Calculated properties

formula  symmetry  method  D_calc [g/cc]  signed distance to the hull of all other phases (positive above) [meV/atom]  cohesion energy [eV per atom]  density of states at the Fermi level [per eV per atom]
LaMg₂Bi₂  P3̄m1, trigonal  r²SCAN+rVV10  6.60  43  3.23  0.50
HfZr₂Pd  P4/nmm, tetragonal  DFT (r2SCAN)  9.45  27  5.82  0.92